DFT results

Q: What does r2SCAN on r2SCAN+rVV10 geometries give for a surface Ga atom (bonded to 3 N and 2 F; 1.8 Å below the surface's top heavy atom; one of 3 alike) of GaN(0001) with 3/4 ML of F (1 ML = one per top-layer Ga atom) (remark: the slab has an unscreened polarization field)?
A: The ground-state Bader charge of Ga is 1.75 e and the Bader charge of Ga with the core hole (hole charge included) is 2.04 e.

Q: What does r2SCAN give for an additional Ga atom in phosphosilicate glass (PSG) containing one P atom for every eight Si atoms (in charge state +1, mean value across supercells) (remark: the glass is a bond-switching model)?
A: The Bader charge of Ga at the transition state of migration is 0.87 e, the M_tot at the migration TS is 0 μB, the shortest interatomic distance to Ga at the migration transition state is 2.38 Å and the saddle-point strain energy of the amorphous network during migration is 0.59 eV.